FeSi2 (Cmce), Ag_{Fe} defect (site 2 of 2), site fraction 1/8 / LDA (remark: doubtful: it includes the strain energy of another functional's geometry) / substitution energy E_sub 4.32 eV
CdFrP (100) (P4/nmm), 20.2 Å thick film / mBEEF / conduction band minimum below the vacuum level 2.47 eV